Simulation summary

r2SCAN meta-GGA predicts that Pb7S5Se2(100) surface (space group P-1) (8.2 Å film) has an ionization energy of 4.90 eV.
DFT (PBEsol) gives IrCo3Ni2(11-20) surface (space group P3m1) (3.8 Å film) a mean distance to the nearest neighbour of 2.322 Å, a distance between the film's outermost nuclei of 2.592 Å and a shortest distance between two atoms of 2.240 Å.
Stillinger-Weber (force field) predicts that ZnCd3Hg4Te8 (space group Cm) has a bulk modulus of 44 GPa.
DFT (PBEsol) predicts that Au substituting for Zn in MgAgZn2 (space group I4/mmm) (1 in 16) has a substitution energy of -0.91 eV.